MgHgZn2Te4 [I-42m] / SevenNet-0 (machine-learned potential) / atomic volume: 32.4 Å3/atom
titanium copper boride (TiCuB) [Cmcm] / optB88-vdW / average DOS within approximately ±0.2 eV of the Fermi level: 0.366 states/eV per atom